Simulation summary

Q: What does DFT (LDA) give for a nanosheet of BiPb₃Sb₅Te₁₂?
A: The theoretical lowest direct band-gap energy E_dir is 1.066 eV.

Q: What does DFT-PBEsol give for m-zirconia (at 16 GPa)?
A: The maximum first-shell O–neighbour separation r_max is 2.218 Å and the volume change is -9.980 %.

As measured, HgSe (F-43m) has a band gap of 0.0 eV (zero-gap material).
Q: What does DFT-HSE06 give for wurtzite mercury selenide [P6₃mc]?
A: The theoretical E_g is 0.0 eV.

Task: estimate the rev-vdW-DF2 result for trigonal Sc₂Ge₂Te₅ [P3̄m1] (-1.2% biaxial strain in the (0001) plane).
Answer: lattice strain perpendicular to the (0001) planes 0.844 %

Task: estimate the DFT-HSE06 result for orthorhombic Ge₂SiN₄ [Imma].
Answer: theoretical lowest direct band-gap energy E_dir 3.677 eV

Q: What does HSE06@PBE give for spinel Rh₂MgO₄ [Fd3̄m] (+2% biaxial strain in the (111) plane)?
A: The theoretical E_g is 2.9 eV.

Q: What does DFT-r2SCAN give for ferberite (FeWO4) [P2/c] (no spin) (remark: doubtful: it includes the strain energy of another functional's geometry)?
A: The relative energy vs. the run started from ferromagnetic order is 1104 meV per Fe atom.

Task: estimate the DFT-PBEsol result for hexagonal InCuPd₂ [P6̄m2].
Answer: density of states within about 0.2 eV of the Fermi energy 0.182 states/eV per atom and mean Fermi velocity ⟨v_F⟩ 5.191 10⁵ m/s